r2SCAN predicts that Li5BaYCdBi2Sb2 (01-13) (P3m1, trigonal) has a surface energy σ of 0.50 J/m2. r2SCAN+rVV10 predicts that LiBiSe2 (101) (I41/amd, tetragonal) has a surface energy σ of 0.38 J/m2. r2SCAN+rVV10 gives ordered In0.8Ga0.2N (20-1) (P21, monoclinic) a surface energy σ of 1.75 J/m2. r2SCAN+rVV10 gives YGe2Si (131) (Cmcm, orthorhombic) a surface energy σ of 1.15 J/m2. r2SCAN gives LuMgGaO4 (10-14) (R3m, rhombohedral) a surface energy σ of 1.47 J/m2. r2SCAN gives the (013) surface of KBiF4 (Pnma) a surface energy σ of 0.45 J/m2. r2SCAN+rVV10 predicts that ZnIr2Se4 (110) (Fd-3m, cubic) (remark: may be polar) has a surface energy σ of 1.20 J/m2. r2SCAN gives CaHgO2 (01-12) (R-3m, rhombohedral) a surface energy σ of 0.48 J/m2.